Within PBEsol ΔSCF on r2SCAN+rVV10 geometries, a Hf atom (bonded to 4 I, and to 2 Si of the surface) of intact adsorbed HfI4 on bare Si(100), with buckled dimers (p(2×2)) (coverage 0.85 per nm²) (remark: its lab check passed, but had no case like this; its calibration, in a metal, may not carry over; less sure, as electrons probably drifted into a level that the hole pulls down; less sure for a transition metal in a compound) is found to have a Hf 4f7/2 binding energy (referenced to the vacuum level of the adsorbate-free surface, calibrated to one measured line) of 20.68 eV.

A Hf atom (in C6H18HfN3OZn; bonded to O and 3 N) of the adsorbed product of the step Zn-O-H* + Hf(NMe2)4 → Zn-O-Hf(NMe2)3* + HNMe2 (earlier: ZnMe2 binds at O-H and loses Me as CH4, then H2O replaces the grafted group's Me with OH, releasing CH4) on hydroxylated α-cristobalite SiO₂(101) (single silanols, 4.9 OH/nm²) (θ = 0.61 nm⁻²) was studied in r2SCAN ΔSCF on r2SCAN+rVV10 geometries (remark: its lab check passed, but had no case like this; its calibration, in a metal, may not carry over; the product may have lower forms; less sure for a transition metal in a compound), where its Hf 4f7/2 binding energy (referenced to the vacuum level of the adsorbate-free surface, calibrated to one measured line) equals 21.05 eV.

A Hf atom (in C9H17HfN2; bonded to 2 N and 5 C, and to 3 O of the surface) of the adsorbed product of the step HfCp(NMe2)3 → Hf(C5H5)(NMe2)2* + NMe2* on bare monoclinic HfO2(-111) (coverage 0.76 per nm²) was studied in PBEsol ΔSCF on r2SCAN+rVV10 geometries (remark: its lab check passed, but had no case like this; its calibration, in a metal, may not carry over; the product may have lower forms; less sure for a transition metal in a compound), where its Hf 4f7/2 binding energy (referenced to the vacuum level of the adsorbate-free surface, calibrated to one measured line) equals 21.36 eV.

Within HSE06 ΔSCF on r2SCAN+rVV10 geometries, a Hf atom (in C2H11AlHfN3; bonded to 3 N, and to 4 N of the surface) of the adsorbed product of the step Hf-N-H* + AlMe3 → Hf-N-AlMe2* + CH4 (earlier: HfCl4 binds at N-H and loses Cl as HCl, then NH3 replaces the grafted group's Cl with NH2, releasing HCl (three times)) on β-Si₃N₄ (0001) facet functionalized with NH₂ at 6.0/nm² and NH at 6.0/nm² (θ = 0.67 nm⁻²) (remark: its lab check passed, but had no case like this; its calibration, in a metal, may not carry over; the product may have lower forms; less sure for a transition metal in a compound) is found to have a Hf 4f7/2 binding energy (referenced to the vacuum level of the adsorbate-free surface, calibrated to one measured line) of 19.05 eV.

A Hf atom (in C6H18HfN3; bonded to 3 N, and to 3 O of the surface) of the adsorbed product of the step O-H* + Hf(NMe2)4 → O-Hf(NMe2)3* + HNMe2 on hydroxylated MgO(111) surface with 13.1 bridging OH groups per nm² (θ = 1.09 nm⁻²) was studied in HSE06 ΔSCF on r2SCAN+rVV10 geometries (remark: its lab check passed, but had no case like this; its calibration, in a metal, may not carry over; the product may have lower forms; less sure for a transition metal in a compound), where its Hf 4f7/2 binding energy (referenced to the vacuum level of the adsorbate-free surface, calibrated to one measured line) equals 18.11 eV.

A Hf atom (in C9H24HfN3; bonded to 3 N, and to Ge of the surface) of the adsorbed product of the step Ge-H* + Hf(NEtMe)4 → Ge-Hf(NEtMe)3* + HNEtMe on Ge(100)-(2×1), with one H on each dimer atom (coverage 0.78 per nm²) was studied in r2SCAN ΔSCF on r2SCAN+rVV10 geometries (remark: its lab check passed, but had no case like this; its calibration, in a metal, may not carry over; the product may have lower forms; less sure for a transition metal in a compound), where its Hf 4f7/2 binding energy (referenced to the vacuum level of the adsorbate-free surface, calibrated to one measured line) equals 19.98 eV.

Within HSE06 ΔSCF on r2SCAN+rVV10 geometries, a Hf atom (bonded to 4 N) of gaseous tetrakis(ethylmethylamido)hafnium (Hf(NEtMe)4) (molecule in isolation) (remark: its lab check passed, but lacked some of these elements; its calibration, in a metal, may not carry over; less sure for a transition metal in a compound) is found to have a Hf 4f7/2 BE (vs. E_vac, one-point calibration to experiment) of 20.13 eV.

A Hf atom (bonded to 4 Cl, and to 2 O of the surface) of intact adsorbed HfCl4 on hydroxylated monoclinic ZrO₂ (1̄11) facet with 4.5 μ-OH groups per nm² (θ = 0.75 nm⁻²) was studied in r2SCAN ΔSCF on r2SCAN+rVV10 geometries (remark: its lab check passed, but had no case like this; its calibration, in a metal, may not carry over; a bond of the surface opens; less sure for a transition metal in a compound), where its Hf 4f7/2 binding energy (referenced to the vacuum level of the adsorbate-free surface, calibrated to one measured line) equals 21.75 eV.

A Hf atom (bonded to H and 12 C) of intact adsorbed HfCp2Me2 on Ru(0001), with a quarter layer of O in hcp hollows (2×2) (coverage 0.99 per nm²) was studied in PBEsol ΔSCF on r2SCAN+rVV10 geometries (remark: its lab check passed, but had no case like this; its calibration, in a metal, may not carry over; at best metastable, as a reacted form is lower; less sure for a transition metal in a compound), where its Hf 4f7/2 core-electron binding energy (CEBE) from E_F on a scale anchored to one measured line equals 15.66 eV.

Within PBEsol ΔSCF on r2SCAN+rVV10 geometries, a Hf atom (in C6H18HfN3; bonded to 3 N, and to Si of the surface) of the adsorbed product of the step Si-H* + Hf(NMe2)4 → Si-Hf(NMe2)3* + HNMe2 on Si₀.₅Ge₀.₅(100)-(2×1) with the dangling bond of every dimer atom saturated by one H (θ = 0.82 nm⁻²) (remark: its lab check passed, but had no case like this; one random arrangement of the alloy; its calibration, in a metal, may not carry over; the product may have lower forms; less sure for a transition metal in a compound) is found to have a Hf 4f7/2 binding energy (referenced to the vacuum level of the adsorbate-free surface, calibrated to one measured line) of 19.75 eV.

A Hf atom (in Cl2Hf; bonded to 2 Cl, and to 4 O of the surface) of the adsorbed product of the step HfCl3* → HfCl2* + Cl* (earlier: HfCl4 dissociates at its bond to Cl) on TiO₂(101) (anatase, clean surface) (θ = 0.86 nm⁻²) was studied in r2SCAN ΔSCF on r2SCAN+rVV10 geometries (remark: its lab check passed, but had no case like this; its calibration, in a metal, may not carry over; the product may have lower forms; less sure for a transition metal in a compound), where its Hf 4f7/2 binding energy (referenced to the vacuum level of the adsorbate-free surface, calibrated to one measured line) equals 22.25 eV.

Within PBEsol ΔSCF on r2SCAN+rVV10 geometries, a Hf atom (in Cl3Hf; bonded to 3 Cl, and to 3 O of the surface) of the adsorbed product of the step O-H* + HfCl4 → O-HfCl3* + HCl on am-Al₂O₃ with a surface OH concentration of 7.2 per nm² (θ = 0.90 nm⁻²) (remark: its lab check passed, but had no case like this; one small patch, and a learned potential made the glass; the surface is metastable, as it has a lower form; its calibration, in a metal, may not carry over; the product may have lower forms; less sure for a transition metal in a compound) is found to have a Hf 4f7/2 binding energy (referenced to the vacuum level of the adsorbate-free surface, calibrated to one measured line) of 21.77 eV.

Within r2SCAN ΔSCF on r2SCAN+rVV10 geometries, a Hf atom (bonded to 4 Cl, and to Co and 2 Si of the surface) of intact adsorbed HfCl4 on (111)-oriented CoSi₂ with a bare surface ending in the atomic planes Si, Co, Si (θ = 0.91 nm⁻²) (remark: its lab check passed, but had no case like this; its calibration, in a metal, may not carry over; at best metastable, as a reacted form is lower; less sure for a transition metal in a compound) is found to have a Hf 4f7/2 core-electron binding energy (CEBE) from E_F on a scale anchored to one measured line of 16.04 eV.

A Hf atom (in C4H12HfN2; bonded to 2 N, and to 3 O of the surface) of the adsorbed product of the step O-H* + O-Hf(NMe2)3* → (O)2Hf(NMe2)2* + HNMe2 (earlier: Hf(NMe2)4 binds at O-H and loses NMe2 as HNMe2) on hexagonal La₂O₃(0001) hydroxylated to 10.0 OH groups/nm² (θ = 0.83 nm⁻²) was studied in r2SCAN ΔSCF on r2SCAN+rVV10 geometries (remark: its lab check passed, but had no case like this; one of several forms of this termination; the surface is metastable, as it has a lower form; its calibration, in a metal, may not carry over; the product may have lower forms; a little less sure, as it converged slowly; less sure for a transition metal in a compound), where its Hf 4f7/2 binding energy (referenced to the vacuum level of the adsorbate-free surface, calibrated to one measured line) equals 18.47 eV.

Within r2SCAN ΔSCF on r2SCAN+rVV10 geometries, a Hf atom (bonded to 3 N and 5 C) of intact adsorbed HfCp(NMe2)3 on bare (111)-oriented rhodium surface (θ = 1.01 nm⁻²) (remark: its lab check passed, but had no case like this; its calibration, in a metal, may not carry over; less sure for a transition metal in a compound) is found to have a Hf 4f7/2 core-electron binding energy (CEBE) from E_F on a scale anchored to one measured line of 15.93 eV.